[LAK on r2SCAN geometries] gallium zinc oxide (amorphous, 1 Ga per 5 Zn), Zn atom (bonded to 4 O; 3.31 Å from the defect) at an O vacancy (charge +2; the missing O was bonded to 1 Ga and 2 Zn; nearest metals Zn at 2.2 Å, Zn at 2.3 Å, Ga at 2.7 Å, Ga at 3.1 Å and Zn at 3.3 Å) (remark: such values missed their lab check; a learned potential made the glass; includes a lasting rearrangement of the glass): electric quadrupole interaction constant C_Q(⁶⁷Zn) = 47.7 MHz
[HSE06 on r2SCAN geometries] indium zinc oxide (amorphous, 1 In per 2 Zn), Zn atom (bonded to 4 O; 3.44 Å from the defect) at an O vacancy with one H 2.9 Å away (charge -1; as H on metal; the missing O was bonded to 4 Zn; the metals nearest to the vacant site are Zn at 1.5 Å, Zn at 1.6 Å, Zn at 1.8 Å, Zn at 2.3 Å and Zn at 3.2 Å) (remark: such values missed their lab check; a learned potential made the glass; it may ionize in a larger cell; metals trap two of the electrons, and in HSE06 such forms are almost never as stable as charge +1): electric quadrupole interaction constant C_Q(⁶⁷Zn) = -6.4 MHz